Calculations on an unsaturated bond on a Ga atom bonded to three N atoms, close to the interface of Al₂SiO₅ on GaN(0001) (0.9 Å into the GaN from interface 1, the Ga face, (0001), of GaN against Al2SiO5, total charge 0, reaction: Ga-H + H′2 → Ga-H′ + HH′) with HSE06 + transition-state theory with a kT/h prefactor (remark: one path at one site in one model; not checked against measurements) yield a log10 of the zero-point-corrected forward rate per second (at 125 °C) of 1.7, a log10 of the zero-point-corrected forward rate per second (at 400 °C) of 6.5, a log10 of the zero-point-corrected reverse rate per second (at 125 °C) of 5.1 and a log10 of the zero-point-corrected reverse rate per second (at 400 °C) of 8.5.